Simulation summary

AgTl3Te2 (P21/c), Pb substituting for Tl (12-fold site), 1 in 12 / GGA-PBEsol / substitution energy: 0.54 eV
tetragonal AgCuAl2S4 (I-42m), Co-on-Al substitution (Co(Al)), 1-in-8 replacement / MACE-MPA-0 (machine-learned potential) / substitution energy: 2.19 eV
tetragonal HfNi2Si2 (I4/mmm), Pt-on-Ni substitution (Pt(Ni)), 1-in-10 replacement / GGA-PBEsol / substitution energy: 0.03 eV
tetragonal ordered NbGa1.5Al1.5 (P-4m2), W-on-Nb substitution (W(Nb)), 1-in-8 replacement / GGA-PBEsol (remark: doubtful) / substitution energy: 1.43 eV